DFT results

1. methylated a-SiO₂ slab modeling SiOCH, bearing 2.8 Si-CH₃ groups and 1.4 OH groups per nm², SiH4 adsorbed, surface cell area 1.45 nm², p = 10 Pa: transition-state theory on r2SCAN+rVV10 (remark: not checked against measurements; one patch of a glass that a learned potential made; the slab may have a lower form) log10 of the equilibrium site occupancy (fraction of sites) by the intact molecule at 250 °C, neglecting reactions -7.6